| crystal | case | theory | remark | total energy referenced to the rutile polymorph [meV per formula unit] |
|---|---|---|---|---|
| Pb-doped anatase TiO2 with 1 Pb on the Ti sublattice and 2 H at interstitial sites per 16 f.u. | lowest-energy configuration found, zero stress | HSE06 on r2SCAN+rVV10 geometries | the same calculation in r2SCAN+rVV10 missed its lab check; the rutile cell can't hold a distortion that may lower it; these methods wrongly put other TiO2 phases below rutile | -113.1 |
| anatase-type TiO2 with Ti-site co-doping by 1 Mg and 1 W per 16 formula units | lowest-energy configuration found, zero stress | PBEsol | the same calculation in r2SCAN+rVV10 missed its lab check; these methods wrongly put other TiO2 phases below rutile | -28.6 |
| α-PbO2-like TiO2 with S occupying 1 of the O sites in 16 formula units | fully relaxed | r2SCAN+rVV10 | this method missed its lab check; the rutile cell can't hold a distortion that may lower it; these methods wrongly put other TiO2 phases below rutile; the α-PbO2-type cell's phonons weren't tested | -14.0 |